* CH3 adsorbed on Si-terminated NbSi2(10-12) precovered with 11.7 Si per nm², 1.53 nm² cell: rev-vdW-DF2 (remark: the layer has a lower arrangement that the search missed) closest C(ads)–Si(surf) contact 1.90 Å, d(C–H) in the adsorbate 1.10 Å
* CH2CH(CH2)NC(CH2)NC(CH2)CH2 on the Ni/Si-terminated NiSi(010) surface (b < a < c setting): rev-vdW-DF2 closest C(ads)–Si(surf) contact 1.92 Å, closest C(ads)–Ni(surf) contact 2.02 Å, closest N(ads)–Si(surf) contact 1.80 Å, max. C-C bond length (adsorbate) 1.54 Å, longest C–N bond in the adsorbed species 1.49 Å
* CH3CH2CH2CH2 adsorbed on Si-terminated TiSi(210) (axes b < c < a): rev-vdW-DF2 closest C(ads)–Si(surf) contact 1.98 Å, closest C(ads)–Ti(surf) contact 2.65 Å, closest H(ads)–Ti(surf) contact 2.10 Å, max. C-C bond length (adsorbate) 1.54 Å
* CH2 adsorbed on O-precovered (7.8 nm⁻²) Si-terminated NiSi2(111), surface cell area 1.15 nm²: rev-vdW-DF2 (remark: the surface itself rearranges; the layer rearranges into a lower form than its reference; an adsorbed state may be short-lived; the layer has a lower arrangement that the search missed; the search may have missed a lower arrangement of the layer; may include a further rebuilding of the surface) closest C(ads)–Si(surf) contact 1.82 Å, closest C(ads)–Ni(surf) contact 2.13 Å, d(C–H) in the adsorbate 1.10 Å
* CH3 adsorbed on Si-terminated tetragonal MoSi2(112) precovered with 5.6 I per nm², 1.24 nm² cell: rev-vdW-DF2 (remark: the surface itself rearranges; the search may have missed a lower arrangement of the layer) closest C(ads)–Si(surf) contact 1.88 Å, d(C–H) in the adsorbate 1.10 Å
* CpH adsorbed on Ni-terminated δ-Ni2Si(100) (axes b < a < c) precovered with 15.3 Si per nm², 1.05 nm² cell: rev-vdW-DF2 closest C(ads)–Si(surf) contact 1.98 Å, max. C-C bond length (adsorbate) 1.54 Å